First-principles data

LDA gives tetragonal CrOF2 (P4/mmm) (remark: not the ground state) an energy of formation of -2.4 eV per atom.
r2SCAN gives BaSrO4 (C2/m) (remark: doubtful: it includes the strain energy of another functional's geometry) an energy of formation of -2.1 eV per atom.
PET-OMat-S (machine-learned potential) predicts that TlGeP (P3m1) has an energy of formation of 0.1 eV per atom.
r2SCAN predicts that trigonal MgCd5Te6 (P3m1) has an energy of formation of -0.6 eV per atom.
MACE-MPA-0 (machine-learned potential) predicts that monoclinic In2Al4N3P3 (Cm) has an energy of formation of -0.6 eV per atom.
OFR2 predicts that hexagonal Nb2Cu3Ir (P63/mmc) (remark: doubtful: it includes the strain energy of another functional's geometry) has an energy of formation of -0.1 eV per atom.
HSE06 predicts that hexagonal SbB2N3 (P63/m) (remark: doubtful: it includes the strain energy of another functional's geometry) has an energy of formation of -0.1 eV per atom.
r2SCAN predicts that monoclinic Y3Pd2Mg4 (C2/m) has an energy of formation of -0.5 eV per atom.
r2SCAN gives orthorhombic Lu2S2Te (Immm) an energy of formation of -2.1 eV per atom.
LAK gives Cd2GeSe4 (Aem2) (remark: doubtful: it includes the strain energy of another functional's geometry) an energy of formation of -0.5 eV per atom.
PET-OMAD-S (machine-learned potential) gives tetragonal CaAuAs (I41md) an energy of formation of -0.8 eV per atom.
SevenNet-l3i5 (machine-learned potential) gives tetragonal NbRu5CoAl5 (I-4m2) an energy of formation of -0.7 eV per atom.
r2SCAN gives In6AlAs6Sb (R3m) an energy of formation of -0.4 eV per atom.
optB88-vdW predicts that orthorhombic PdPtNiSi3 (Pmm2) (remark: doubtful: it includes the strain energy of another functional's geometry) has an energy of formation of -0.2 eV per atom.
PBEsol+D3 predicts that cubic KHgF3 (Pm-3m) has an energy of formation of -2.3 eV per atom.
r2SCAN+D3(BJ) gives orthorhombic Au2AlGaS4 (I222) an energy of formation of -0.7 eV per atom.
HSE06 predicts that monoclinic Mg3Y4Co2 (P2/m) (remark: doubtful: it includes the strain energy of another functional's geometry) has an energy of formation of 0.0 eV per atom.
r2SCAN predicts that monoclinic Al3P2As (C2/c) has an energy of formation of -0.3 eV per atom.
PET-OMat-S (machine-learned potential) gives tetragonal FeAu9Cu2 (P4/mmm) an energy of formation of 0.0 eV per atom.
optB88-vdW gives hexagonal Ti2Se (P63/mmc) an energy of formation of -0.7 eV per atom.
PBEsol gives orthorhombic TlInCdGeS4 (I222) an energy of formation of -0.4 eV per atom.
rVV10 gives trigonal NaLiTa2S4 (P-3m1) an energy of formation of -1.3 eV per atom.
RPA@r2SCAN predicts that KScSSe (R3m) (remark: doubtful: it includes the strain energy of another functional's geometry) has an energy of formation of -2.0 eV per atom.
HSE06 gives monoclinic AgBiTe (C2/c) an energy of formation of -0.1 eV per atom.
PET-OMat-S (machine-learned potential) predicts that rhombohedral YIrH6 (R-3m) has an energy of formation of -0.5 eV per atom.
LDA gives monoclinic KSe3 (C2) (remark: doubtful: it includes the strain energy of another functional's geometry) an energy of formation of -0.4 eV per atom.
BEEF-vdW gives orthorhombic Cu2SnS2Se (Cmc21) an energy of formation of -0.3 eV per atom.
PET-OMat-S (machine-learned potential) predicts that trigonal ordered Mo0.5W0.5Al5 (P312) has an energy of formation of -0.2 eV per atom.
r2SCAN gives rhombohedral Ga5N2PBi2 (R3m) an energy of formation of 0.0 eV per atom.
PBEsol gives rhombohedral Ta4C3P (R-3m) an energy of formation of -0.7 eV per atom.
HSE06 predicts that TaCo4Ge5 (P4/mmm) has an energy of formation of 0.1 eV per atom.
LDA predicts that cubic NbCo2Ge (Fm-3m) has an energy of formation of -0.3 eV per atom.